compound	space group	system	theory	remark	result
GaAlO3	Pna21	-	r²SCAN with HSE06 band edges	-	p-type limit of E_F − E_V 1.41 eV; depth of the n-type pinning level below E_C 0.47 eV
MgAg2In	Fm-3m	dilute Ta solute	r²SCAN	it replaces Ag	ΔH_soln (at solute saturation) 1.63 eV; ΔV 3.6 Å³ per solute atom
Mg2TiO4	P4122	(100) surface, ending in half a plane of O over 2 Mg and, on the other side, ending in half a plane of O over Mg3TiO4, 2 O and 2 Ti	r²SCAN	-	mean specific surface energy 1.67 J/m²; occupied surface-state level above the bulk VBM 0.47 eV; average of the principal surface stresses (mean of both faces, tension positive) 0.4 N/m
hexagonal Pt2YB	P6222, hexagonal	Va_B^{0} defect, B-rich regime	r²SCAN	-	formation enthalpy 1.46 eV
monoclinic CaH2P2O7	C2/c, monoclinic	Va_O^{0} defect, Wyckoff position 8f (0.19, 0.17, 0.17), in the O-rich limit	r²SCAN	-	unrelaxed E_form 6.30 eV; ΔM_tot 0.0 Bohr magnetons
scheelite-type ScVO4	I41/a	(001) surface, ending in 2 O over ScV	r²SCAN	-	surface energy per unit area 0.70 J/m²
monoclinic CrLa2O6(20-1)	C2/c, monoclinic	terminated by 2 O, with O beneath	r²SCAN	-	occupied surface-state level above the bulk VBM 0.27 eV; direction-averaged surface stress (tensile positive) 1.8 N/m
Mo2Se3S	P-6m2	(0001) surface, ending in Se over Mo, Se, Se, Mo, Se and S, from the bulk band edges	r²SCAN+rVV10	-	ionization potential 5.26 eV